Compound & Symmetry & Theory & Formation energy [eV atom⁻¹] \\
\hline
ZnBe$_{2}$S$_{2}$Se & C222 & PBEsol & -0.66 \\